Computed values

r²SCAN+rVV10 run on amorphous SiO2, one HCl molecule, at one cell's lowest site, centred 3.11 Å from the nearest atom of the undisturbed glass, closest contact H to O 1.85 Å, at rest (remark: a learned potential made the glass) finished: ω_harm of the guest (highest mode, fixed host) = 2720 cm-1, 2nd highest harmonic eigenfrequency of the guest with the glass immobilised = 460 cm-1, 3rd largest harmonic wavenumber of the guest species with the host immobilized = 350 cm-1, harmonic vibrational frequency of the guest's 4th highest mode with the glass atoms frozen = 130 cm-1, harmonic vibrational frequency of the guest's 5th highest mode with the glass atoms frozen = 70 cm-1, harmonic vibrational frequency of the guest's 6th highest mode with the glass atoms frozen = 40 cm-1
HSE06 on r²SCAN geometries run on amorphous InGaZnO4, In atom (bonded to 5 O and 1 H; to 6 O without the defect; 2.07 Å from the defect) at an O vacancy holding two H (charge +2; as one H on metal and a hydroxyl; the missing O was bonded to 2 In, 1 Ga and 1 Zn; nearest metals Ga at 2.0 Å, In at 2.2 Å, Zn at 2.5 Å, In at 2.5 Å and Zn at 3.2 Å) (remark: such values missed their lab check, which had only other elements; a learned potential made the glass) finished: C_Q(¹¹⁵In) = 161 MHz
transition-state theory on r²SCAN+rVV10 run on bare Ru(0001) surface, reaction HfCp(NMe2)3 → C11H22HfN3* + H* (by C-H scission; HfCp(NMe2)3 = (cyclopentadienyl)tris(dimethylamido)hafnium) at a full inhibitor layer of acetic acid (bound by AcOH → C2H3O2* + ½ H2; 7.6 per nm²), supercell area 1.57 nm², p_gas = 10 Pa (remark: not checked against measurements; from a constrained structure, not a true saddle; the final products' energy is unknown; the inhibitors move aside, over an unknown barrier; with estimated vibrations) finished: lg(r_net / s⁻¹) per site, competing pathways excluded, T = 150 °C = -50.5, lg(r_net / s⁻¹) per site, competing pathways excluded, T = 250 °C = -42.2, lg(r_net / s⁻¹) per site, competing pathways excluded, T = 350 °C = -36.5
r²SCAN on r²SCAN+rVV10 geometries run on pristine Mo(110), C atom (bonded to H and 2 N, and to Mo of the surface) of intact adsorbed imidazole, surface coverage 0.89 nm⁻² finished: initial-state Bader charge of C (no core hole) = 0.37 e, Bader atomic charge q(C) in the core-hole final state, hole charge counted = -0.47 e, screening electrons gained by the adsorbate with the core hole (Bader count, which overstates charge transfer) = 0.79
HSE06//r²SCAN+rVV10 run on reorganized form of the bare monoclinic HfO₂ (001) facet after removal of 2.8 O/nm² and addition of 2 Cl in place of each, in-plane supercell area: 1.05 nm2 (remark: a rebuilt layer, which a real surface needn't reach) finished: vacuum-referenced VBM of the slab's upper half = -8.70 eV, E_LUMO − E_vac for the upper half of the slab = -3.07 eV
r²SCAN molecular dynamics run on rearranged form of amorphous Si3N4 with NH2 and NH, one impact of a neutral 35 eV Ar atom, incident along the normal, aimed at a point 0.1 Å from the middle of the widest gap between the top atoms, on a line that passes 1.87 Å from H 2.1 Å below the top and 0.54 Å from N 3.1 Å below the top, slab at 0 K, depths below the host's highest atom, negative above it (remark: the total energy wasn't well conserved; one trajectory, not a mean; a learned potential made the glass) finished: kinetic energy of the target slab 1 fs into the simulation = 0.00 eV, kinetic energy of the target slab 6 fs into the simulation = 0.00 eV, kinetic energy of the target slab 11 fs into the simulation = 0.01 eV, kinetic energy of the target slab 16.1 fs into the simulation = 0.30 eV, kinetic energy of the target slab 22 fs into the simulation = 5.38 eV, kinetic energy of the target slab 31.1 fs into the simulation = 15.08 eV
DFT (PBEsol) run on hydrogen-covered 2×1 silicon (001) surface, band of the twist of SiH2 bonded to two Si (one mode per cell) at the reacting site before the step H* + H* → H2(g) (with one atom from each of two neighbouring top atoms that aren't dimerised (SiH-H and GeH-H); each site atom also has an outer H), slab model with a cell area of 2.4 nm² finished: harm. freq. = 577 cm-1
optB88-vdW//rev-vdW-DF2 run on cubic CoSi₂ (cobalt disilicide) [No. 225], (311) slab, outer planes as cut: Si/Si/Co/Si at depths of 0.0/0.8/1.2/1.6 Å (remark: not checked against measurements) finished: electron work function = 4.89 eV [measured: CoSi2 (Fm-3m): work function = 4.4 eV (approximate mid-value of reported values)]
harmonic transition-state theory on rev-vdW-DF2 run on the reaction Mo(N(CH3)2)3N* + H* → Mo(N(CH3)2)2N* + HN(CH3)2* on Mo/N-terminated β-Mo2N(001) (remark: this method missed its lab check on barriers) finished: log10 of the forward rate coefficient in s⁻¹ per surface site at 200 °C, for unit coverages of the reactants = -3.4, log10 of the forward rate coefficient in s⁻¹ per surface site at 300 °C, for unit coverages of the reactants = -0.6, log10 of the forward rate coefficient in s⁻¹ per surface site at 400 °C, for unit coverages of the reactants = 1.5, log10 of the reverse rate constant in s⁻¹ at 300 °C, per site at unit coverages = 0.3
r²SCAN+rVV10 run on zinc-blende InSb [F-43m], interstitial W (remark: this charge state isn't settled) finished: nearest-neighbour W–Sb distance, charge state +3 = 2.74 Å, nearest-neighbour W–In distance, charge state +2 = 2.93 Å
LAK on r²SCAN+rVV10 geometries run on 2H-MoSe2 (P63/mmc) with Nb on 3.12% of the Mo sites (5.0×10²⁰ cm⁻³), bulk layered crystal, periodic array of neutral dopants, at the undoped r2SCAN+rVV10 lattice, no spin-orbit coupling (remark: not checked against measurements) finished: free-hole count per dopant = 1